Calculated properties

Crystal & Symmetry & Theory & Remark & Result \\
\hline
ε-Ti2N & P42/mnm & HSE06 & - & computed VBM–CBM gap 0.0 eV \\
CsTbZnSe3 & Cmcm & HSE06 & 4f levels left out & computed minimum direct band gap 3.06 eV \\